With r2SCAN+rVV10, we obtain for a lone Ir adatom on 3% biaxially compressed Pt(111) a distance to the nearest Pt atom (at its lowest site) of 2.47 Å, a height above the clean surface's outermost atom (at its lowest site) of 1.90 Å, a Bader charge (at its lowest site) of 0.15 e, a magnitude of its Hirshfeld spin moment (at its lowest site) of 1.32 μB and an energy in the hcp hollow less that in the fcc hollow of 0.139 eV.